{"formula": "NiCoGaO4", "sg": "P4122", "xc": "r²SCAN+U", "root-mean-square displacement of oxygen along the c axis at 298 K [angstrom]": 0.066, "square root of the mean-square displacement (MSD) of O along an axis normal to c at 298 K [angstrom]": 0.065}